DFT results

The V_Ca-V_F associate in fluorite CaF₂ (charge -1, atom: F with 3 Ca at 2.24 to 2.25 Å, 2.6 Å from the defect) was studied in PBEsol ΔSCF on r2SCAN geometries (remark: such values missed their lab check, which had only other elements), where its core-level F 1s binding-energy shift (relative to the perfect crystal) equals -1.20 eV.
Within r2SCAN ΔSCF on r2SCAN+rVV10 geometries, an F atom (bonded to Ir of the surface) of reacted hexafluorobutadiene (split into F (on Ir) and C4F5 (on Ir and O)) on Ir(111)-(2×2) with 0.25 ML of O in fcc sites (surface coverage 0.98 nm⁻²) (remark: not checked against measurements; other products may be lower) is found to have a core-level F 1s binding-energy shift (relative to F bonded to C in gaseous C4F6, 1.31 Å from its heavy neighbour, after adding the adsorbate-free surface's work function) of -7.00 eV, an initial-state part of the F 1s shift (relative to F bonded to C in gaseous C4F6, 1.31 Å from its heavy neighbour, after adding the adsorbate-free surface's work function) of -2.97 eV and a final-state (screening) part of the F 1s shift (relative to F bonded to C in gaseous C4F6, 1.31 Å from its heavy neighbour, after adding the adsorbate-free surface's work function) of -4.03 eV.
Within HSE06 ΔSCF on r2SCAN geometries, the Al_Ge-Fᵢ associate in diamond-cubic Ge in Fd-3m (at the measured lattice, charge 0, atom: F with 1 Al at 1.74 Å and 1 Ge at 1.90 Å, part of the defect) (remark: such values missed their lab check, which had only other elements; one k-point can split like atoms by about 0.3 eV) is found to have a core-level F 1s binding-energy shift (relative to interstitial F at charge -1) of 4.24 eV.
Within r2SCAN ΔSCF on r2SCAN+rVV10 geometries, an F atom (in F5W; bonded to W; F-W 1.84 Å) of the adsorbed product of the step O-H* + WF6 → O-WF5* + HF on hydroxylated monoclinic HfO2(-111), with 2.3 terminal OH and 2.3 bridging OH per nm² (coverage 0.76 per nm²) (remark: not checked against measurements; the product may have lower forms) is found to have a core-level F 1s binding-energy shift (relative to F bonded to W in gaseous WF6) of -3.16 eV, an initial-state part of the F 1s shift (relative to F bonded to W in gaseous WF6) of -1.92 eV and a final-state (screening) part of the F 1s shift (relative to F bonded to W in gaseous WF6) of -1.24 eV.
Within RPBE ΔSCF on r2SCAN+rVV10 geometries, an F atom (in F5W; bonded to W; F-W 1.91 Å; one of 3 alike) of reacted WF6 (split into F5W (on Si) and F (on Si)) on bare Pnma-NiSi(010) (shortest cell edge along b) (surface coverage 0.89 nm⁻²) (remark: not checked against measurements; the thin slab distorts; the surface is metastable, as it has a lower form; other products may be lower) is found to have a core-level F 1s binding-energy shift (relative to F bonded to W in gaseous WF6, after adding the adsorbate-free surface's work function) of -4.30 eV.
Within PBEsol ΔSCF on r2SCAN+rVV10 geometries, an F atom (bonded to Si, and to Mo of the surface) of intact adsorbed SiF4 on Mo(110), with half a layer of O in threefold hollows (2×1) (coverage 0.89 per nm²) (remark: not checked against measurements; partly dissociated, with a bond stretched by over 18%; at best metastable, as a reacted form is lower) is found to have a core-level F 1s binding-energy shift (relative to F bonded to Si in gaseous SiF4, after adding the adsorbate-free surface's work function) of -4.80 eV.
An F atom (bonded to Mo; F-Mo 1.83 Å; one of 2 alike) of intact adsorbed MoF6 on bare Cu(111) (coverage 1.14 per nm²) was studied in RPBE ΔSCF on r2SCAN+rVV10 geometries (remark: not checked against measurements; a charge-transfer final state, so the main line may lie higher), where its core-level F 1s binding-energy shift (relative to F bonded to Mo in gaseous MoF6, after adding the adsorbate-free surface's work function) equals -4.79 eV.
Within r2SCAN ΔSCF on r2SCAN+rVV10 geometries, an F atom (in C5H3F6O2; bonded to C; one of 6 alike) of reacted hexafluoroacetylacetone (enol) (turned into C5H3F6O2 (with H from the slab, on Si)) on H/Si(111) (1 ML, one H on each top Si) (surface coverage 0.87 nm⁻²) (remark: not checked against measurements; other products may be lower) is found to have a core-level F 1s binding-energy shift (relative to F bonded to C in gaseous Hhfac, 1.34 Å from its heavy neighbour) of -1.73 eV, an initial-state part of the F 1s shift (relative to F bonded to C in gaseous Hhfac, 1.34 Å from its heavy neighbour) of -0.81 eV and a final-state (screening) part of the F 1s shift (relative to F bonded to C in gaseous Hhfac, 1.34 Å from its heavy neighbour) of -0.92 eV.